Computed values

Br3Cl3N2Y4 in Cm / PET-OMAD-S (machine-learned potential) / bulk modulus 17 GPa